DFT results

## rhombohedral Y2PSe in R-3m
r2SCAN results
interband ε2 at 3 eV: 5.2
interband ε2 at 5 eV: 7.9

## HoCr2Si2 in I4/mmm
r2SCAN results
interband ε2 at 0.5 eV: 8.1
interband ε2 at 0.75 eV: 27
interband ε2 at 1 eV: 24
interband ε2 at 1.25 eV: 18
interband ε2 at 1.5 eV: 12
interband ε2 at 2 eV: 29

## rhombohedral V2W3Cr2 in R-3m
r2SCAN results
interband ε2 at 3 eV: 21
interband ε2 at 5 eV: 18

## tetragonal Au2Al2Bi in I4/mmm
r2SCAN results
interband ε2 at 3 eV: 13
interband ε2 at 5 eV: 4.9

## tetragonal TaIr5Ga4 in P4/mmm
r2SCAN results
interband ε2 at 3 eV: 14
interband ε2 at 5 eV: 11

## orthorhombic TbAgAs2 in Pnma
r2SCAN results
interband ε2 at 0.5 eV: 14
interband ε2 at 0.75 eV: 12
interband ε2 at 1 eV: 14
interband ε2 at 1.25 eV: 19
interband ε2 at 1.5 eV: 20
interband ε2 at 2 eV: 20

## tetragonal Ta5Rh4Ir in P4/mmm
r2SCAN results
interband ε2 at 3 eV: 21
interband ε2 at 5 eV: 13

## LaY2Al6 in P6/mmm
r2SCAN results
interband ε2 at 0.5 eV: 17
interband ε2 at 0.75 eV: 27
interband ε2 at 1 eV: 28
interband ε2 at 1.25 eV: 25
interband ε2 at 1.5 eV: 22
interband ε2 at 2 eV: 25

## Zr5In3 in Cmmm
r2SCAN results
interband ε2 at 0.5 eV: 94
interband ε2 at 0.75 eV: 57
interband ε2 at 1 eV: 40
interband ε2 at 1.25 eV: 31
interband ε2 at 1.5 eV: 27
interband ε2 at 2 eV: 18

## monoclinic Ba5ScS6 in C2/m
r2SCAN+rVV10 results
interband ε2 at 3 eV: 0.70
interband ε2 at 5 eV: 4.0

## tetragonal MgAlSi in P4/nmm
r2SCAN results
interband ε2 at 3 eV: 41
interband ε2 at 5 eV: 4.9

## orthorhombic La6RhZn5 in Immm
r2SCAN results
interband ε2 at 0.5 eV: 89
interband ε2 at 0.75 eV: 44
interband ε2 at 1 eV: 35
interband ε2 at 1.25 eV: 28
interband ε2 at 1.5 eV: 24
interband ε2 at 2 eV: 21

## rhombohedral Sc2BiP in R-3m
r2SCAN results
interband ε2 at 3 eV: 16
interband ε2 at 5 eV: 8.3

## 1T-SiTe2 in P-3m1
r2SCAN+rVV10 results
interband ε2 at 3 eV: 13
interband ε2 at 5 eV: 13

## orthorhombic Ru5Ir3 in Cmmm
r2SCAN results
interband ε2 at 0.5 eV: 61
interband ε2 at 0.75 eV: 45
interband ε2 at 1 eV: 54
interband ε2 at 1.25 eV: 49
interband ε2 at 1.5 eV: 47
interband ε2 at 2 eV: 43

## hexagonal BaRh2Al9 in P6/mmm
r2SCAN results
interband ε2 at 0.5 eV: 7.3
interband ε2 at 0.75 eV: 7.9
interband ε2 at 1 eV: 15
interband ε2 at 1.25 eV: 16
interband ε2 at 1.5 eV: 20
interband ε2 at 2 eV: 39